Calculations on orthorhombic AlB₅P₆ (space group Amm2, #38) (under 1.5 GPa) with LDA yield a density of states N(E) averaged over approximately EF ± 0.4 eV of 0.082 states/eV per atom.
With PBEsol, we obtain for monoclinic IrO₄Ti (space group P2₁/c, #14) (-0.5% uniaxial strain parallel to [001]) a density of states N(E) averaged over approximately EF ± 0.4 eV of 0.380 states/eV per atom, an E_strain of 0.165 meV atom⁻¹ and a σ (uniaxial, tension positive) of -0.893 GPa.